Computed values

Cu3Pt5 (R-3m), interstitial helium by DFT (r2SCAN) => volume occupied by a single inserted He atom 6.6 Å^3, difference in total cell magnetic moment (with minus without one interstitial He atom) 0.00 Bohr magnetons
AsFeNTh (P4/nmm), interstitial zinc by DFT (r2SCAN) => insertion voltage for a single Zn atom -1.34 V, volume occupied by a single inserted Zn atom 23.1 Å^3, difference in total cell magnetic moment (with minus without one interstitial Zn atom) 0.00 Bohr magnetons
Sc3TaO7 (Amm2) by hybrid DFT (HSE06) => calculated Eg (direct) 5.27 eV
As16HfHg7 (P1) by r2SCAN+rVV10 => bulk modulus K 34 GPa
CuGeNp (P63/mmc) by DFT (r2SCAN) => E_form -0.55 eV atom⁻¹
CsLaMo2O8 (C2/c) by hybrid DFT (HSE06) => net spin moment 0.00 Bohr magnetons per atom
CdZnS2 (P-4m2) by r2SCAN+rVV10 => G 23 GPa, Young's modulus E 63 GPa
(101) Hf3N2Ti surface (C2/m) by DFT (r2SCAN) => electron work function 3.32 eV
Ba3O5V (I4/mcm) by r2SCAN+U+rVV10 => G 36 GPa, Young's modulus E 95 GPa
(116) HfIn3Pd4 surface (I4/mmm) by DFT (r2SCAN) => surface energy per unit area 1.30 J/m²
Re3Zr4 (P6/mmm) by DFT (r2SCAN) => bulk modulus K 183 GPa
(010) In4NdNi surface (Cmcm) by DFT (r2SCAN) (remark: on (010), O next to Nd, H to In and Nd) => r2SCAN activation energy for dissociation of adsorbed H2O 0.66 eV, ETS(H2O dissociation, r²SCAN) -0.232 eV, E_ads(dissociated H2O, adjacent fragments, r2SCAN) -1.11 eV
(100) GeK4Se4 surface (P21), slab: large by the study of adsorption in HSE06 (starting from r2SCAN+rVV10's structures) => E_ads of CO (HSE06) -0.16 eV
TcPt8 (I4/mmm) by DFT (r2SCAN) => net spin moment 0.31 Bohr magnetons per atom
(110) GaS6Sm3 surface (Pnnm) by DFT (r2SCAN) (remark: may be polar) => surface energy per unit area 0.77 J/m²
Nb3W5 (R3m), slab: large by RPBE => Ead of H using RPBE -0.68 eV, energy of adsorption of OH (GGA-RPBE) -1.205 eV, E_ads(H) − E_ads(OH) (RPBE) 0.53 eV
(310) O16Se16SnZn31 surface (C2) by DFT (r2SCAN) => surface energy per unit area 0.58 J/m²
marcasite-type ruthenium diarsenide by DFT (r2SCAN) => ε_inf 19.58
Bi4O7 (P-1), neutral oxygen vacancy, oxygen chemical potential at its upper limit by DFT (r2SCAN) => defect formation enthalpy ΔHf 0.91 eV
Dy4RuTe (Pnma) by DFT (r2SCAN) => atomic volume 26.1 Å^3/atom
CuS3Sb (P21/c) by r2SCAN+rVV10 => bulk modulus K 32 GPa
NiP2Ta (Pnma) by DFT (r2SCAN) => E_form -0.74 eV atom⁻¹
(015) Ba2PdSr surface (Immm) by DFT (r2SCAN) => surface energy per unit area 0.37 J/m²
CrB-type YSi (Cmcm) by DFT (r2SCAN) => average energy of a set of vacancies 2.14 eV